Simulation summary

## ordered HfTaS2Te1.5Se0.5, two-dimensional structure
PET-OMat-S (machine-learned potential) results
ΔE_mix vs. isostructural 2D HfTaS2Se2 and 2D HfTaS2Te2: 1.628 meV/atom